Simulation summary

Crystal, Symmetry, System, Theory, Remark, Result
"slab model of the orthorhombic Pca21 Hf0.5Zr0.5O2 (110) surface (free-standing, 8 cation layers)", -, "polar direction c, Hf/Zr/Hf/Zr plane sequence, each surface loses 1 O and gains as many NH per 37 Å² cell", r2SCAN+rVV10, not checked against measurements, "distance between cation planes 1 and 2, counting inward from the surface (average of top and bottom faces) 1.330 Å; distance between cation planes 2 and 3, counting inward from the surface (average of top and bottom faces) 2.203 Å; distance between cation planes 3 and 4, counting inward from the surface (average of top and bottom faces) 1.497 Å; distance between cation planes 4 and 5, counting inward from the surface (average of top and bottom faces) 2.119 Å"
a-HfO2 with a surface OH coverage of 6.7 per nm², -, "reaction O-H* + HfCp(NMe2)3 → O-Hf(C5H5)(NMe2)2* + HNMe2 (HfCp(NMe2)3 = (cyclopentadienyl)tris(dimethylamido)hafnium) at a full inhibitor layer of bis(dimethylamino)dimethylsilane (bound by SiMe2(NMe2)2 + H* → SiC4H12N* + C2H7N; 1.7 per nm²), less one molecule per cell,, A = 1.19 nm², P = 10 Pa", transition-state theory on ωB97M-V//r2SCAN+rVV10, "not checked against measurements; from a constrained structure, not a true saddle; one patch of a glass that a learned potential made; with estimated vibrations", "log10 of the net turnover frequency in s⁻¹ at 150 °C, neglecting competing reactions 2.7; log10 of the net turnover frequency in s⁻¹ at 250 °C, neglecting competing reactions 2.8; log10 of the net turnover frequency in s⁻¹ at 350 °C, neglecting competing reactions 1.3"
gaseous TeHF, -, name: fluorohydridotellurium, PBE0-D3(BJ)//ωB97X-D3(BJ), not checked against measurements, vertical ionisation energy (VIE) 9.17 eV; adiabatic ionization energy 9.11 eV; VEA 0.63 eV; vertical photodetachment energy of the anion 2.10 eV
α-cristobalite SiO2(101) with 4.9 F per nm², -, "etch step (*O)2SiF2 + HF(g) + H2O(g) → (*O)SiF3 + *OH + H2O(g) (HF breaking the Si-O back bond, with H2O as the proton's relay; once the site has reacted with 1 HF), 1.63 nm² cell", transition-state theory on ωB97M-V//r2SCAN+rVV10, r2SCAN+rVV10 missed its lab check on barriers, "lg(k/s⁻¹) at 25 °C, reactant already adsorbed -1.5; lg(k/s⁻¹) at 250 °C, reactant already adsorbed 3.6; lg(k/s⁻¹) at 600 °C, reactant already adsorbed 6.2"
"thermal ALD of Ru on Ru(10-15) from Ru(tmm)(CO)3, then H2O", -, "doses: 10 Pa for 2 s then 100 Pa for 10 s, with 5 s purges, tmm: trimethylenemethane", a mean-field microkinetic model on RPBE//rev-vdW-DF2 (worse than guessing on published processes), "this model missed its lab check; every site acts as a step edge in the model; the precursor already loosens a ligand as it lands; the model has no sink for the precursor's carbon, so any that stays limits growth; no growth of Ru, with solid C favoured; that may be false, as this functional puts deposition too far uphill; not yet steady", net per-cycle Ru growth at 100 °C 0.00 atoms/nm²
low-density a-InGaZnO4 model with ρ = 5.24 g·cm⁻³, -, "In atom (bonded to 5 O; 3.75 Å from the defect) at an O vacancy holding one H (charge -1; as H on metal; the missing O was bonded to 2 Ga and 1 Zn; nearest metals Ga at 1.7 Å, Ga at 1.8 Å, Zn at 3.1 Å, Zn at 3.3 Å and In at 3.4 Å)", r2SCAN, "not checked against measurements; a learned potential made the glass; metals trap two of the electrons, and in HSE06 such forms are almost never as stable as charge +1; without the cell's charged background, about 0.2 eV higher per unit of positive charge; with the core hole its sign may differ", initial-state contribution to the In 1s binding energy shift from the average over In atoms in the defect-free film -0.33 eV; defect-induced initial-state shift in the In 1s binding energy of the same atom 0.02 eV
W-W contact between bcc (110) faces with interfacial B at 3.5 at/nm², -, "listed in order from bottom to top, close-packed rows aligned in plane", PBEsol with spin–orbit coupling + Landauer transport, the same calculation in r2SCAN missed its lab check on sharp joins of pure metals; an idealized interface, ASR (area-specific resistance) 0.534 fΩ m²; mean probability of electron backscattering at the interface 28.5 %; G/A (Landauer) 0.5338 ×10¹⁵ S/m²
silicon-I, -, "(C_i–Sn_Si) defect complex, charge +1, spin 1/2, about Cs symmetry, nucleus: Sn with 4 Si at 2.55 to 2.70 Å, part of the defect, 3.88 Å from the atom with the most spin", PBEsol on HSE06 geometries, sensitive to the k-mesh; the isotropic part lacks core polarization, ¹¹⁹Sn isotropic hyperfine parameter 14.8 MHz; anisotropic ¹¹⁹Sn hyperfine coupling constant b (A∥ = a + 2b) 1.12 MHz
monoclinic zirconium dioxide, P21/c, "potassium diffusing interstitially, path: the lowest for long-range travel along one line, charge +1", HSE06, not checked against measurements, migration barrier E_m 2.07 eV
gas-phase electron-impact dissociative ionization e + InHF2 → InHF⁺ + F + 2e, -, -, ωB97M-V//ωB97X-D3(BJ), not checked against measurements, minimum energy thermochemically required for the reaction at 0 K 12.44 eV
the gas-phase ion-pair formation e⁻ + RhH(CO)2 → Rh(CO)2⁺ + H⁻ + e⁻, -, -, r2SCAN-D4//ωB97X-D3(BJ), not checked against measurements; a ground state's spin is unsure, minimum energy thermochemically required for the reaction at 0 K 10.20 eV
interstitial H in a stack of orthorhombic Hf0.5Zr0.5O2 between W(001) electrodes, -, "1.4 Å from the electrode's outer plane at interface 1, 7.5×10¹³ per cm²", LAK, one site in one model; not checked against measurements, E_f at the electrode's E_F (H2 molecule reference) -0.68 eV
gaseous AlMe(OH2), -, name: aqua(methyl)aluminium, CCSD(T)//ωB97X-D3(BJ), not checked against measurements; more diffuse functions might bind the anion more; the ion is at best metastable, vertical detachment energy of the anion (weakly bound fragments) 0.33 eV
Al-for-Se substitution in a freestanding 2H-phase WSe2 monolayer, -, -, HSE06, a charge is only barely stable; such values missed their lab check, transition level ε(+/0) measured from the VBM 0.08 eV; transition level ε(+/0) measured down from the CBM 1.99 eV; (+1/0) charge transition level relative to the vacuum level -5.39 eV
a-Ta2O5, -, "one N2 molecule, passing through a ring of 5 Ta and 5 O at one periodic cell's bottleneck, centred 1.31 Å from the nearest atom of the undisturbed structure, closest contact 2.41 Å between N of the gas and O of the glass", r2SCAN+rVV10, not checked against measurements; a learned potential made the glass; bonds of the glass change, "activation energy for permeation, from the gas phase to the top of the easiest path through the glass 3.33 eV; overall diffusion barrier along the optimal minimum-energy path (MEP) through the glass, referenced to the lowest-energy site 3.70 eV; permeation-barrier zero-point correction ΔE_ZPE 0.07 eV"
"CsCl-type NiAl(110) with 7.5 C atoms per nm², deposited at random and annealed", -, "mean of 2 samples, 93 Å² surface cell", LAK + Boltzmann transport, the same calculation in r2SCAN missed its lab check on pure metals, "1 − p, with p the Fuchs specularity parameter (0 for specular reflection) 1.054; Δρ·d per surface, thick-film limit, averaged over current directions 14.67 μΩ cm nm; surface-scattering contribution to the resistivity–thickness product per surface, thick-film limit, current along [001] 9.92 μΩ cm nm; surface-scattering contribution to the resistivity–thickness product per surface, thick-film limit, current along [1-10] 19.43 μΩ cm nm"